Computed values

crystal & system & theory & remark & sulfur–germanium bond length [Å] & interatomic distance of the S-In bond (substrate to adsorbate) [Å] & H···A contact length of the accepted hydrogen bond (D = S) [Å] \\
\hline
dimerized Ge(100) (2×1) fully covered by SH/H pairs, one per dimer, with the SH groups in line along one side of the row & surface S atom (bonded to Ge, and to In of the adsorbate; accepting an H bond from S; 0.1 Å below the adsorbate-free surface's top heavy atom) beside the adsorbed product of the step S-H* + InMe3 → S-InMe2* + CH4, adsorbed at an areal density of 0.78/nm² & r2SCAN+rVV10 & the product may have lower forms & 2.20 & 2.51 & 2.69 \\